[DD-RSH-CAM] ordered In0.5Al0.5P (P-4m2, #115), substitutional Sc impurity at the Al site (Sc_Al): Sc–P nearest-neighbour bond length for charge 0 = 2.53 Å, displacement of Sc from the lattice site in charge state 0 = 0.01 Å